DFT results

[r2SCAN+rVV10] amorphous WO3 network, reaction W-O + H2O → W-OH + H-O of one molecule with one W-O bond, activated complex for one scissile bond (1.76 Å, chosen for a low TS), attacked W center bound to 5 O, leaving-group O to 2 W at 126° to the scissile bond (remark: a learned potential made the glass; other bonds change too; its cells are open ones, with large voids): net atomic charge on the attacked W (Bader) = 3.01 e, Bader charge of the leaving oxygen = -1.30 e, Bader charge of the oxygen from the molecule = -1.23 e, AIM charge on the hydrogen atom being transferred = 0.64 e
[RPBE-D3//r2SCAN+rVV10] SiH2Cl2 adsorbed on fluorinated anatase TiO2(001) with 4.7 terminal F per nm², coverage 0.78 × 10¹⁴ cm⁻², molecular state (remark: not checked against measurements; partly dissociated, with a bond stretched by over 18%; the real surface's reconstruction is left out; at best metastable, as a reacted form is lower in r2SCAN+rVV10): ΔE_ads (negative means binding) = -0.36 eV
[RPBE on rescaled r2SCAN geometries] Al (Fm-3m), Mg-O pair (Mg on Al's site and interstitial O), 108-site supercell, 4.39 Å apart, sharing 1 host neighbour, O beside 4 Al (remark: not checked against measurements; may not be converged with the k-mesh): Eb (positive if bound) = 0.025 eV
[HSE06 (relaxed in HSE06)] interstitial H2 in amorphous InGaZnO_x (In:Ga:Zn = 2:2:1) (remark: a learned potential made the glass; not checked against measurements): spread (1σ) over sites adjacent to voids in the lowest barrier for an elementary H2 diffusion step at charge 0 = 0.12 eV
[rev-vdW-DF2 on r2SCAN+rVV10 geometries] amorphous LaAlO3, reaction Al-O + H2O → Al-OH + H-O of one molecule with one Al-O bond, at one 1.78 Å bond picked as typical, with the attacked Al bonded to 4 O, and the leaving O to 2 Al and 1 La at angles of 114° and 122° to the bond (remark: not checked against measurements; a learned potential made the glass; other bonds change too; the search is unsure in glasses with a metal): relative energy ΔE of the reactant complex (free gas + empty glass = 0) = -0.28 eV
[r2SCAN+rVV10 on r2SCAN geometries] amorphous As2Se3 with one added Co atom, EF = E_CBM − Eg/2 (remark: the same calculation in r2SCAN missed its lab check; a learned potential made the glass; the guest binds to a flaw of the glass in some cells): preferred charge state = 0.00 e
[r2SCAN+rVV10 on r2SCAN geometries] amorphous SrTiO3 with one added Ir atom, EF = E_CBM − Eg/2 (remark: not checked against measurements; a learned potential made the glass): preferred charge state = 1 e
[RPBE at r2SCAN's lattice] wurtzite GaN (P63mc), Zn on Ga's site next to interstitial F, charge -1, Cs symmetry, local vibrational mode: the 2nd highest of 6, mostly of atoms other than the defect's F (remark: may lie within the host's longitudinal optical band): harmonic vibrational frequency = 740 1/cm
[rev-vdW-DF2] bare Ag(111), ordered monolayer of the alkyne C8H6 (R-C≡CH → RCC* + ½ H2, R = phenyl), 3.47 molecules per nm², 1 per cell (remark: this kind of calculation missed its lab check; such tilts were far too large): angle between the chain axis and the surface normal = 37 °
[HSE06 on r2SCAN+rVV10 geometries] 2H-WSe2 (P63/mmc) with a substitutional Br_Se density of 6.7×10²⁰ cm⁻³ (2.08% of the Se sublattice), layered bulk, neutral dopants in a periodic supercell, undoped r2SCAN+rVV10 lattice parameters, without SOC (remark: not checked against measurements; its carriers are neither clearly free nor bound): M_rms·V_cell for dopant scattering of electrons (q = 0.64 Å⁻¹, states 0.01 eV from Ec) = 55 eV Å³
[DFT-r2SCAN] PtAl2 (platinum dialuminide) (Fm-3m, no. 225), Ar at a vacancy trap on the Al sublattice, argon with 4 Pt and 6 Al in its coordination shell: minimum Ar-Pt distance = 2.76 Å, minimum Ar-Al distance = 3.08 Å, distance from Ar to the nearest ideal Al lattice site (vacant) = 0.00 Å
[LAK on r2SCAN geometries] amorphous In-Ga-Zn oxide (In:Ga:Zn = 4:1:1), O atom (bonded to 3 In; 3.90 Å from the defect) at an O vacancy holding one H (charge -1; as H on metal; the missing O was bonded to 4 In; nearest metals In at 1.8 Å, In at 2.1 Å, In at 2.5 Å, In at 2.5 Å and Ga at 3.4 Å) (remark: such values missed their lab check; a learned potential made the glass; it may ionize in a larger cell; metals trap two of the electrons, and in HSE06 such forms are almost never as stable as charge +1): ¹⁷O quadrupolar coupling constant C_Q = 4.31 MHz
[rev-vdW-DF2] Pt(CH2)(CH3)(CO)2/Pt(111) (remark: this method missed its lab check; a bond is so stretched that an adsorbate may be little more than its pieces; a ligand is bound by another atom than usual): formation energy relative to Pt(s), CH4(g), H2O(g) and H2(g) = 3.69 eV
[HSE06 ΔSCF on r2SCAN geometries] MgO (magnesium oxide), substitutional boron on the magnesium site complexed with substitutional gallium on the magnesium site, charge 0, atom: O with 1 B at 1.38 Å and 3 Mg at 2.02 to 2.25 Å, 1.4 Å from the defect (remark: such values missed their lab check): ΔEB(O 1s) relative to the perfect crystal = 1.02 eV
[DFT-HSE06] N replacing O near the interface of SiO2 on the polar GaN surfaces, 2.6 Å into the amorphous SiO2 from interface 2, the N face, (000-1), of GaN against SiO2, at a site bonded to 2 Si, Fermi level at the VBM of GaN, against N2 molecules and O2 molecules (remark: one site in one model; not checked against measurements): E_form(q = +1) = 3.76 eV, E_form(q = 0) = 5.03 eV, E_form(q = -1) = 7.17 eV
[ωB97M-V/SMD//B3LYP-D4] Si-C bond of SiF3-CH2F cleaved by water in aqueous solution (a cluster model of an as-made or plasma-treated low-k film), +3 explicit H2O, pure H2O, associative (remark: this method missed its lab check): electronic energy ΔE of the prereaction complex referenced to the free reactants = -19.1 kJ/mol, electronic energy of the first transition state (Si–O bond formation with hydrogen transfer) with respect to the isolated reactants = -0.8 kJ/mol, E_elec rel. to isolated reactants (INT, adduct) = -54.7 kJ/mol, electronic energy of TS2 (Si-C bond cleavage and H transfer) relative to the separated reactants = 86.5 kJ/mol, electronic energy change from the isolated reactants to the product complex = -146.2 kJ/mol
[r2SCAN+rVV10] InGaZnO4 (amorphous, surface OH: 6.9 nm⁻²), band of the Ga-O stretch of OH bonded to Ga (one mode per cell) at the reacting site after the step O-H* + Si(OEt)4 → O-Si(OEt)3* + EtOH, A_cell = 1.2 nm² (remark: one small patch, and a learned potential made the glass; the product may have lower forms): average length of the bonds undergoing the stretching vibration = 1.786 Å, longitudinal interatomic force constant (Cartesian IFC) of the bond = 19.9 eV/Å²
[HISS] O dangling bond (back-bonded to two Al atoms) with added H near the amorphous Al2O3/monolayer MoS2 interface, 1.3 angstroms inside the Al2O3 (amorphous) from interface 1 (remark: one site in one model; a lower structure may be missing; not checked against measurements): binding energy with respect to atomic H (positive = exothermic binding), q = 0 → 0 = 5.11 eV
[LAK on r2SCAN geometries] amorphous In-Ga-Zn-O (In:Ga:Zn = 1:4:1), Ga atom (bonded to 5 O; to 4 O without the defect; 3.68 Å from the defect) at an O vacancy (charge 0; the missing O was bonded to 3 Ga; nearest metals Ga at 1.4 Å, Ga at 1.7 Å, Ga at 2.0 Å, Ga at 3.3 Å and Ga at 3.7 Å) (remark: such values missed their lab check; a learned potential made the glass; includes a lasting rearrangement of the glass): ⁷¹Ga quadrupolar coupling constant C_Q = -11.8 MHz
[r2SCAN on HSE06 geometries] monoclinic hafnium oxide, substitutional niobium on the hafnium site complexed with substitutional sulfur on the oxygen site, charge 0, spin 1/2, on the O site with 3 Hf at a mean 2.08 Å, about C1 symmetry, nucleus: Hf with 7 O at 2.04 to 2.25 Å, 3.35 Å from the atom with the most spin: net unpaired spin inside the atomic Voronoi polyhedron = 0.007 electrons
[rev-vdW-DF2] reaction Mo(cyclo[C(CH2)CHCHCHCHCH])(PhMe)* → Mo(PhMe)* + cyclo[C(CH2)CHCHCHCHCH]* on Mo(110) (remark: this method missed its lab check; an adsorbate's ring lies on the surface, and has nearly left its metal): reaction barrier measured from the adsorbed reactant = 0.59 eV
[r2SCAN+rVV10] Pca2₁ Hf0.25Zr0.75O2 with 3.12% Ba on cation sites, compensated by vacancies on 1.56% of O sites, 0 GPa, Zr24Hf7BaO63 quasirandom supercell, single configuration, single domain, 1-axis on the long axis, 3-axis on the polarization vector as defined from cubic fluorite (remark: not checked against measurements): piezoelectric stress coefficient e33 = -1.58 C/m², piezoelectric stress coefficient e31 = -1.63 C/m², piezoelectric stress coefficient e32 = -1.93 C/m², piezoelectric stress coefficient e15 = -0.26 C/m², piezoelectric stress coefficient e24 = 0.62 C/m²
[DFT-r2SCAN] amorphous Ga-Zn oxide (Ga:Zn = 5:1), O atom (bonded to 3 Ga; 3.53 Å from the defect) at an O vacancy with one H 4.0 Å away (charge +1; as H on metal; the missing O was bonded to 3 Ga; the metals nearest to the vacant site are Ga at 1.7 Å, Ga at 2.1 Å, Ga at 2.4 Å, Ga at 3.0 Å and Ga at 3.4 Å) (remark: not checked against measurements; a learned potential made the glass; includes a lasting rearrangement of the glass; without the cell's charged background, about 0.2 eV higher per unit of positive charge; with the core hole its sign may differ): initial-state ΔBE(O 1s) vs. the O mean in the defect-free film = 0.88 eV, O 1s BE shift (initial state only, same atom, defective minus pristine) = 0.77 eV
[PBEsol on HSE06 geometries] HfSiO4 (I41/amd), La on Hf's site next to interstitial H, charge -1, spin 1/2, about C1 symmetry, nucleus: O with 1 Si at 1.64 Å and 2 Hf at 2.12 to 2.20 Å, 2.14 Å from the atom with the most spin (remark: this charge is never the stable one): isotropic hyperfine interaction with the oxygen-17 nucleus = -24.5 MHz, anisotropic ¹⁷O hyperfine coupling constant b (A∥ = a + 2b) = -8.02 MHz, eQV_zz/h at the ¹⁷O nucleus = 2.59 MHz, net unpaired spin inside the atomic Voronoi polyhedron = 0.047 electrons
[ωB97M-V/SMD//B3LYP-D4] second transition state in the aqueous oxidation of the Si-Si bond of SiH2(NH2)-SiH3 (a cluster model of silicon-rich nitride) by peracetic acid, 3 further explicit waters, etchant at 1 mol/L, multistep oxidation; at this point: 2 Si-O bonds form, Si-Si breaks and O-O breaks: WBI of the Si–Si bond to the leaving group = 0.69, IAO-derived charge of the silicon center = 0.91 e, q_IAO(leaving Si) = 0.40 e, WBI(Si–O, forming) = 0.07
[r2SCAN on HSE06 geometries] sinoite (disilicon dinitride oxide), substitutional fluorine on the oxygen site complexed with substitutional phosphorus on the silicon site, charge -1, spin 1/2, about C1 symmetry, nucleus: Si with 1 O at 1.62 Å, 3 N at 1.71 to 1.74 Å and 1 P at 2.49 Å, 2.49 Å from the atom with the most spin (remark: this charge is never the stable one; the isotropic part lacks core polarization): ²⁹Si a_iso = 4.20 MHz, b(²⁹Si) (A∥ = a + 2b) = -6.89 MHz
[DD-r2SCAN] AlN (aluminum nitride), substitutional iridium on the aluminum site, μ_tot(q = -2) = 2 μB, μ_tot(q = -3) = 1 μB, q = -3 in a metastable atomic configuration: mass-weighted displacement ΔQ between charge states -2 and -3 = 3.78 amu^½ Å, largest shift in atomic position between the relaxed -2 and -3 charge states = 0.24 Å
[DFT (LDA)] HfO2 (polar orthorhombic, No. 29) doped with Y and W on 12.5% and 6.25% of the cation sites respectively, 0 GPa, Hf26Y4W2O64 quasirandom supercell, single configuration, single domain, 1-axis on the long axis, 3-axis on the polarization vector as defined from cubic fluorite (remark: not checked against measurements): second-order elastic constant C44 = 89 GPa, second-order elastic constant C55 = 87 GPa, second-order elastic constant C66 = 124 GPa
[ωB97X-D3(BJ)] gaseous SiH(CH3)2(SCH3): electric dipole moment = 1.50 D
[LC-ωPBE-D3(BJ)/SMD//B3LYP-D4] wet-etch step in which aqueous F⁻ breaks the Si-H bond on silicon (modeled as the cluster Si(SiH3)3-H), 4 extra explicit H2O, [etchant] = 1 M, associative pathway (remark: this method missed its lab check): activation free energy at 25 °C (largest rise from the reactants or any earlier minimum) = 125.1 kJ/mol, log10 k (Eyring, per bond, k in s⁻¹, 25 °C, 1 M etchant) = -9.1
[r2SCAN ΔSCF] indium gallium oxide (amorphous, 1 In per 1 Ga), In atom (with a share of the trapped electrons; neighbours O at 2.14, 2.22, 2.23, 2.25 and 2.42 Å; nearest metal Ga at 2.64 Å; 2.36 Å from the defect) at an O vacancy holding one H (charge -1; as H on metal; the missing O was bonded to 3 In and 1 Ga; nearest metals Ga at 1.5 Å, In at 2.4 Å, In at 2.4 Å, In at 2.5 Å and Ga at 3.6 Å) (remark: not checked against measurements; a learned potential made the glass; it may ionize in a larger cell; metals trap two of the electrons, and in HSE06 such forms are almost never as stable as charge +1; without the cell's charged background, about 0.2 eV higher per unit of positive charge): ΔBE(In 3d) relative to the In mean in the defect-free film = -0.49 eV
[HSE06 on r2SCAN geometries] MgZnO2 (Pmc21) with Al replacing 6.25% of the Zn atoms, i.e. 1.3×10²¹ Al atoms per cm³, ordered alloy, periodic dopants in charge state q = 0, undoped lattice parameters from r2SCAN, w/o SOC (remark: this method missed its lab check): theoretical carrier-induced bandgap shift at matched electron density (undoped host, uniform neutralising background) = -0.164 eV, shift of the absorption edge to higher energy in the dopant-free host with the same number of extra electrons in jellium = 0.994 eV, Drude effective mass of the pure host with as many conduction electrons on a homogeneous positive background = 0.473 m_e, unscreened ħω_p (undoped host, same electron count, jellium background) = 1.96 eV